* Al3 Ga2 In3 P8 (Pm), P_{Ga}⁰ (site 1 of 2), 32-atom cell, from the pure elements: PBEsol E_form 2.2 eV
* As1 Ga1 In1 N1 (Pmc2₁): PBEsol lowest Γ-point phonon frequency excluding acoustic modes (imaginary reported as negative) 62.12 cm⁻¹
* Mg5 O8 Zn3 (F222), V_{Mg}⁰ (site 1 of 3), 32-atom cell: r2SCAN (remark: doubtful) net spin magnetic moment per cell 2 μ_B
* Pd12 V1 (Im-3): r2SCAN average DOS within approximately ±0.4 eV of the Fermi level 1.202 states/eV per atom